Calculations on K<sub>4</sub>Cu<sub>4</sub>AlF<sub>15</sub> (P4/m, No. 83) with r2SCAN meta-GGA yield a mass density of 3.76 g/cm^3, a formation energy ΔE<sub>cp</sub> relative to the most competing phases of 29 meV/atom and a cohesive energy (E<sub>coh</sub>) of 4.10 eV per atom.
With r2SCAN meta-GGA, we obtain for Ni<sub>9</sub>Ga<sub>7</sub> (Immm, No. 71) a compression modulus of 181 GPa.
With HSE06 hybrid DFT, we obtain for La<sub>2</sub>HgO<sub>4</sub> (C2/m, No. 12) a theoretical E<sub>g</sub> (direct) of 3.99 eV.
With r²SCAN+U+rVV10, we obtain for Ba<sub>2</sub>MnTeO<sub>6</sub> (Fm-3m, No. 225) a mass density of 6.66 g/cm^3 and a formation energy ΔE<sub>cp</sub> relative to the most competing phases of -67 meV/atom.
Calculations on AcAlF<sub>6</sub> (P4/nmm, No. 129) with HSE06 hybrid DFT yield a theoretical bandgap of 7.52 eV.
Calculations on BaFeNiAs2 (P4/nmm) with r2SCAN meta-GGA yield a volume of 20.9 Å³/atom.
Calculations on TiTaRu<sub>2</sub> (Fm-3m, No. 225) with DFT (PBE) yield a shear modulus of 77.9 GPa and a Young modulus of 210 GPa.
With r2SCAN meta-GGA, we obtain for Mn<sub>3</sub>Rh (I4/mmm, No. 139) a mass density of 7.90 g/cm^3, a formation energy ΔE<sub>cp</sub> relative to the most competing phases of 8 meV/atom, a cohesive energy (E<sub>coh</sub>) of 4.10 eV per atom and a DOS(E<sub>F</sub>) of 0.43 per eV per atom.
With r2SCAN meta-GGA, we obtain for La<sub>2</sub>MgNiO<sub>6</sub> (R-3, No. 148) a total magnetic moment per atom of 0.00 Bohr magnetons per atom.
Calculations on PbZrO<sub>4</sub> (P2/c, No. 13) with r2SCAN meta-GGA yield a compression modulus of 150 GPa.
Calculations on CoIr2Se4 (Fd-3m) with r²SCAN+rVV10 yield a highest magnetic moment on any atom of 2.14 μ_B, a μ<sub>0M</sub> of 0.00 T and a lowest energy among non-FM spin configurations, referenced to FM of -106 meV per magnetic atom.
Calculations on BaZrB<sub>2</sub>O<sub>6</sub> (P2<sub>1</sub>, No. 4) with HSE06 hybrid DFT yield a theoretical E<sub>g</sub> (direct) of 5.34 eV.
Calculations on Na<sub>2</sub>AgBiO<sub>4</sub> (P2<sub>1</sub>/m, No. 11) with r2SCAN meta-GGA yield a volume of 14.2 Å³/atom.
Calculations on RbNbF<sub>6</sub> (P4<sub>2</sub>/mmc, No. 131) with DFT (PBE) yield a volume of 38.6 Å³/atom.
Calculations on Ba2AuTl (Cmcm) with r2SCAN meta-GGA yield a mass density of 8.18 g/cm^3, a cohesive energy (E<sub>coh</sub>) of 2.94 eV per atom and a DOS(E<sub>F</sub>) of 0.786 per eV per atom.
With r²SCAN+rVV10, we obtain for ZnCr<sub>2</sub>O<sub>2</sub>Cl<sub>4</sub> (Cm, No. 8) (remark: the magnetic order is undecided) a highest magnetic moment on any atom of 2.43 μ_B, a μ<sub>0M</sub> of 0.41 T and a lowest energy among non-FM spin configurations, referenced to FM of 0.0 meV per magnetic atom.